DFT results

monoclinic TiNb₂Ru₆Al₃ in C2/m, No. 12 | r2SCAN | lattice parameter along the a axis 7.493 Å | unit-cell parameter b 12.98 Å | unit-cell parameter c 4.328 Å
rhombohedral BaPbI in R3̄m, No. 166 | SevenNet-l3i5+D3(BJ) (machine-learned potential) | K0 13 GPa
tetragonal ZnIn₂Se₄ (zinc indium selenide) in P4̄2m, No. 111 | vdW-DF-C09 | VRH shear modulus G 20.06 GPa | Hill-averaged Young's modulus 52.17 GPa | elastic tensor component C11 58.73 GPa | elastic tensor component C12 35.21 GPa | elastic tensor component C13 36.12 GPa | elastic tensor component C33 59.08 GPa
monoclinic BeCdZn₂S₄ in Cm, No. 8, neutral Be vacancy (V_Be) (site 2 of 2), 32-atom cell | DD-r²SCANH | calculated widest gap in the density of states around EF 2.142 eV | calculated gap between the highest occupied and lowest unoccupied levels 0.974 eV | total spin moment per cell 1.996 μB | maximum spin magnetic moment on a single atom 0.401 μB
tetragonal Ag₂AuVS₄ in I4̄2m, No. 121, neutral vanadium-on-Au antisite defect, 32-atom cell | PBEsol+DMFT | maximum PM-phase persistent d-shell moment 2.364 μB | largest instantaneous d-shell magnetic moment 2.657 μB
tetragonal Ca₂InBi₅ in I4/mmm, No. 139, neutral In-on-Bi antisite defect (In_Bi) (next to 8 Bi and 4 Ca), 32-atom cell, from the pure elements | HSE06 (remark: doubtful: it includes the strain energy of another functional's geometry) | formation energy E_f -0.14 eV
orthorhombic K₃Ag₅F₈ in Amm2, No. 38 | r2SCAN | mass per unit volume 5.303 g/cc | mean NN distance 2.490 Å | lattice parameter along the a axis 6.202 Å | unit-cell parameter b 6.764 Å | unit-cell parameter c 12.07 Å | average distance from Ag to its 6 nearest neighbors 2.507 Å
cubic Nb₆FeRh in Pm3̄, No. 200, neutral Fe vacancy (V_Fe), 32-atom cell | OFR2 | density of states N(E) averaged over approximately EF ± 0.4 eV 0.948 states/eV per atom
AuCu3In in Imma, (001) surface, 19.1 Å film | LDA | E_vac − EF 4.51 eV
monoclinic In₂SnBr₂I₂ in C2/m, No. 12, (110) surface, 12.4 Å film | rMS-RPBEl | EA 3.41 eV
orthorhombic Ti₂Rh₄NiPd in Cmmm, No. 65 | PBEsol | calculated band gap 0.00 eV
hexagonal Hf₅Pt₃ in P6₃/mcm, No. 193, neutral Hf vacancy (V_Hf) (8-fold site), 32-atom cell | PBEsol | density of states N(E) averaged over approximately EF ± 0.4 eV 0.866 states/eV per atom
tetragonal Ir₃Ge in I4/mcm, No. 140, (101) surface, 4.4 Å film | PET-OMat-S (machine-learned potential) | surface formation energy 1.76 J/m²
trigonal RbHgTlCl₆ in P312, No. 149, (112̄0) surface, 13.6 Å film | HISS (remark: doubtful: it includes the strain energy of another functional's geometry) | surface formation energy 0.04 J/m²
trigonal MoP (molybdenum monophosphide) in P3m1, No. 156, In dopant on a Mo site (In_Mo), 1 in 18 | r²SCAN+rVV10 | energy of substitution 4.22 eV
c-Zr3N4 in I-43d, neutral F interstitial, 28-atom cell, Zr-rich | PBEsol | formation energy E_f 1.26 eV
orthorhombic V₅Al in Cmmm, No. 65, (100) surface, 6.4 Å film | BEEF-vdW | calculated band gap 0.00 eV
orthorhombic Ti₃Ga in Pmmn, No. 59, (100) surface, 6.9 Å film | WC | density of states N(E) averaged over approximately EF ± 0.2 eV 1.408 states/eV per atom
MoWO6 in P-1 | vdW-DF-C09 (remark: doubtful: it includes the strain energy of another functional's geometry) | ΔE_mix vs. P21/m MoO₃ and P21/m WO₃ 2.784 meV atom⁻¹
MgLa2Cu2 in P4/mbm, (101) surface, 3.5 Å film | SevenNet-0 (machine-learned potential) | surface formation energy 0.88 J/m²
triclinic In₃Ga₅As₇Sb in P1, No. 1, Pb dopant on a Ga site (Pb_Ga) (site 2 of 5), 1 in 10 | r2SCAN | calculated gap between the highest occupied and lowest unoccupied levels 0.000 eV
Hf₂Au₃Cu, slab model of the (110) surface, about 7 Å thick, with Ag for the outermost Au | HSE06 | calculated band gap 0.00 eV
orthorhombic Li₃Ag₂Cu in Amm2, No. 38 | HISS | density of states N(E) averaged over approximately EF ± 0.4 eV 0.252 states/eV per atom
cubic ZrCo₂Zn in Fm3̄m, No. 225, neutral Zr vacancy (V_Zr), 32-atom cell, from the pure elements | PBEsol | formation energy E_f 4.19 eV